First-principles data

ordered Si<sub>0.5</sub>Ge<sub>0.5</sub> (Cm) (-3% biaxial (010) strain at constant perpendicular cell length) was studied in GGA-PBEsol, where its mean biaxial stress (tension positive) equals -6.934 GPa.

Within rev-vdW-DF2, ordered W<sub>0.5</sub>Mo<sub>0.5</sub>Te<sub>2</sub> (P-6m2) ((0001)-plane biaxial strain: -2.4%) is found to have a mean biaxial stress (tension positive) of -3.997 GPa.

Within GGA-PBEsol, GaNbC2 (P63mc) (+3% biaxial strain in the (11-20) plane) is found to have a mean biaxial stress (tension positive) of 7.134 GPa.

Within GGA-PBE, ordered Hf<sub>0.5</sub>Ti<sub>0.5</sub>O<sub>2</sub> (P-42<sub>1</sub>m) ((110)-plane biaxial strain: -2.4%) is found to have a mean biaxial stress (tension positive) of -14.93 GPa.

Co<sub>2</sub>PtPd (Pmmm) ((001)-plane biaxial strain: +1.5%) was studied in PET-OMat-S (machine-learned potential), where its mean biaxial stress (tension positive) equals 5.095 GPa.

Within GGA-PBEsol, PdAuSn<sub>8</sub> (C222) ((001)-plane biaxial strain: +1%) is found to have a mean biaxial stress (tension positive) of 1.011 GPa.

Ba<sub>2</sub>SrTi<sub>3</sub>O<sub>9</sub> (Cmmm) (+1% biaxial (001) strain at constant perpendicular cell length) was studied in GGA-PBEsol, where its mean biaxial stress (tension positive) equals 4.114 GPa.

Within r²SCAN, Zr<sub>2</sub>TiPtSi<sub>4</sub> (Pm) ((001)-plane biaxial strain: +1%) (remark: doubtful) is found to have a mean biaxial stress (tension positive) of 0.363 GPa.

Within GGA-PBEsol, Ge<sub>4</sub>ScBi<sub>3</sub>Te<sub>10</sub> (Pm) ((001)-plane biaxial strain: +0.75%) is found to have a mean biaxial stress (tension positive) of 0.772 GPa.

Within GGA-PBEsol, ordered In<sub>0.2</sub>Ga<sub>0.8</sub>As<sub>0.5</sub>Sb<sub>0.5</sub> (Cm) ((001)-plane biaxial strain: +2%) is found to have a mean biaxial stress (tension positive) of 1.887 GPa.

Within PBE+D3(BJ), NbPt<sub>3</sub>S<sub>6</sub>Se<sub>2</sub> (P2/m) ((100)-plane biaxial strain: -2%) is found to have a mean biaxial stress (tension positive) of -2.525 GPa.

ordered Cd<sub>0.1</sub>Zn<sub>0.9</sub> (Amm2) ((001)-plane biaxial strain: -0.75%) was studied in r²SCAN, where its mean biaxial stress (tension positive) equals -0.630 GPa.

Within GGA-PBEsol, orthorhombic CuSe ((001)-plane biaxial strain: +0.8%) (remark: doubtful) is found to have a mean biaxial stress (tension positive) of 1.551 GPa.

Within PBE+D3(BJ), ordered GaAs<sub>0.25</sub>Sb<sub>0.75</sub> (R3m) ((0001)-plane biaxial strain: +4.5%) is found to have a mean biaxial stress (tension positive) of 4.442 GPa.

Within revPBE+D3(BJ), ZnGeN2 (P3m1) (+2.4% biaxial strain in the (10-10) plane, other dimensions held) is found to have a mean biaxial stress (tension positive) of 7.831 GPa.

Within GGA-PBEsol, BaSr2Ru3O9 (P4/mmm) (+1% biaxial strain in the (100) plane) is found to have a mean biaxial stress (tension positive) of 3.945 GPa.

Within GGA-PBE, KScO<sub>2</sub> (R-3m) ((0001)-plane biaxial strain: +1.6%) is found to have a mean biaxial stress (tension positive) of 3.928 GPa.

Within GGA-PBE, ordered Ge<sub>1.5</sub>Si<sub>1.5</sub>N<sub>4</sub> (R3) ((0001)-plane biaxial strain: -1.2%) is found to have a mean biaxial stress (tension positive) of -6.315 GPa.

Within GGA-PBEsol, AuCu<sub>5</sub>I<sub>6</sub> (P3m1) (+2% biaxial (11-20) strain at constant perpendicular cell length) is found to have a mean biaxial stress (tension positive) of 1.954 GPa.

Within GGA-PBEsol, In5Sc3N8 (Cmm2) (+1.5% biaxial strain in the (010) plane, other dimensions held) is found to have a mean biaxial stress (tension positive) of 4.499 GPa.

Within GGA-PBEsol, In<sub>5</sub>GaBi<sub>6</sub> (P-4m2) ((100)-plane biaxial strain: +0.75%) is found to have a mean biaxial stress (tension positive) of 0.437 GPa.

Within rev-vdW-DF2, PdSeS (Pca21) (+0.8% biaxial strain in the (001) plane) is found to have a mean biaxial stress (tension positive) of 0.157 GPa.

Within GGA-PBEsol, AlGaO3 (R-3) (+3% biaxial strain in the (0001) plane) is found to have a mean biaxial stress (tension positive) of 13.88 GPa.

ordered InSb<sub>0.6</sub>As<sub>0.4</sub> (I-4m2) ((001)-plane biaxial strain: -1.5%) was studied in GGA-PBE, where its mean biaxial stress (tension positive) equals -0.928 GPa.

Within GGA-PBE, Cd<sub>2</sub>BiTaO<sub>6</sub> (R-3) (-3% biaxial (0001) strain at constant perpendicular cell length) is found to have a mean biaxial stress (tension positive) of -13.11 GPa.

Within GGA-PBE, Ag3CuAl8 (C222) (+1.6% biaxial strain in the (001) plane, other dimensions held) is found to have a mean biaxial stress (tension positive) of 2.855 GPa.

Mn<sub>4</sub>Al<sub>11</sub> (P-1) ((100)-plane biaxial strain: +3.6%) was studied in r²SCAN (remark: doubtful), where its mean biaxial stress (tension positive) equals 6.859 GPa.

Cu3TaTe3Se (R3m) (-2.4% biaxial strain in the (10-10) plane) was studied in GGA-PBEsol (remark: doubtful), where its mean biaxial stress (tension positive) equals -1.936 GPa.

Within GGA-PBEsol, HfO2 (P42/nmc) (+3% biaxial strain in the (001) plane) is found to have a mean biaxial stress (tension positive) of 16.71 GPa.

Within GGA-PBE, Ge2STe (Pm) (+1.6% biaxial strain in the (100) plane, other dimensions held) is found to have a mean biaxial stress (tension positive) of 0.808 GPa.

ordered Sc<sub>0.5</sub>In<sub>0.25</sub>Ga<sub>0.25</sub>N (P2<sub>1</sub>/m) ((001)-plane biaxial strain: -2.4%) was studied in GGA-PBEsol, where its mean biaxial stress (tension positive) equals -11.90 GPa.

MgZnF4 (Cmmm) (-1.5% biaxial strain in the (001) plane) was studied in DFT-LDA (remark: doubtful), where its mean biaxial stress (tension positive) equals -3.008 GPa.